Calculated properties

Compound & Space group & Case & Theory & Remark & Result & experimental value \\
\hline
InMe3 adsorbed on β-Si3N4(0001) with 6.0 NH2 and 6.0 NH per nm² & - & non-dissociative adsorption, θ = 0.67 nm⁻² & rev-vdW-DF2//r2SCAN+rVV10 & not checked against measurements & adsorption energy (negative if bound) -0.88 eV & - \\
amorphous Al$_2$O$_3$ with 7.2 OH groups/nm² & - & C atom (in C12H33HfN4; bonded to 3 H and C; 1.1 Å above the adsorbate-free surface's top heavy atom) of reacted Hf(NEtMe)4 (turned into C12H33HfN4 (with H from the slab, on O)), surface coverage 0.45 nm⁻² & r2SCAN ΔSCF on r2SCAN+rVV10 geometries & not checked against measurements; one small patch, and a learned potential made the glass; the surface is metastable, as it has a lower form; other products may be lower & core-level C 1s binding-energy shift (relative to C bonded to 3 H and C in gaseous Hf(NEtMe)4) 0.35 eV; initial-state part of the C 1s shift (relative to C bonded to 3 H and C in gaseous Hf(NEtMe)4) 1.16 eV; final-state (screening) part of the C 1s shift (relative to C bonded to 3 H and C in gaseous Hf(NEtMe)4) -0.81 eV & - \\
S substituting for Ti at the (113) twin boundary in C54 TiSi2 & - & 2.79 solute atoms per nm², with a the shortest axis and c the longest & r2SCAN + Landauer transport & this method missed its lab check on pure metals' clean boundaries; may not be converged & specific resistance added to the clean boundary's 1.17 fΩ m²; specific resistance 2.84 fΩ m²; mean electron reflection probability 63.0 %; Landauer conductance per area 0.2219 ×10¹⁵ S/m² & - \\
splitting of surface-bound SiHF$_3$ into surface-bound SiHF$_2$ and one fluorine adatom on the nickel/silicon-terminated (010) face of NiSi (b the shortest axis, c the longest) & - & - & rev-vdW-DF2 & not checked against measurements & reaction energy (each species adsorbed separately) -0.58 eV & - \\
amorphous SiOₓ with x = 1.75 (modelled as Si40O70) & - & reaction Si-O + NH3 → Si-NH2 + H-O of one molecule with one Si-O bond, at one 1.63 Å bond picked for a low product, with the attacked Si bonded to 4 O, and the leaving O to 2 Si at an angle of 139° to the bond & rev-vdW-DF2 on r2SCAN+rVV10 geometries & the same calculation in r2SCAN+rVV10 missed its lab check on reaction energies; the glass is a bond-switching model & reaction energy (from the free gas and the empty glass, negative if favourable) -0.08 eV & - \\
wurtzite ZnO & P63mc & Al on Zn's site & DD-RSH-CAM + a hydrogenic model with r2SCAN's band mass & the host's gap may be too wide; this method missed its lab check & transition level above valence band (+1/0) 3.91 eV; transition level below conduction band (+1/0) 0.03 eV & ZnO (P63mc): defect level below the conduction band 53 meV, or 0.053 eV (for Al, donor, dilute limit); ZnO (wurtzite, P63mc): defect level below the conduction band 53 meV (for Al, donor, Zn site) \\
freestanding ZrO$_2$ membrane with (-101) faces and 8 cation layers, derived from the monoclinic P21/c polymorph & - & 2 Cl in place of one O, substitution density 1 per 35 Å² on each surface & r2SCAN+rVV10 & not checked against measurements & mean bond length of Cl bound to 1 cation (at the surface) 2.38 Å; mean Bader charge of Cl bound to 1 cation (at the surface) -0.62 e; mean bond length of Cl bound to 2 cations (at the surface) 2.61 Å; mean Bader charge of Cl bound to 2 cations (at the surface) -0.67 e; mean bond length of O bound to 3 cations (at the surface) 2.10 Å; mean Bader charge of O bound to 3 cations (at the surface) -1.30 e & - \\
solid MgCl$_2$ & R-3m & etch reaction MgCl2(s) + 2 pyridine(g) → MgCl2(py)2(g) (py = pyridine) & rev-vdW-DF2//r2SCAN+rVV10 & only r2SCAN+rVV10 has a lab check's verdict & overall reaction energy per atom removed -0.10 eV & - \\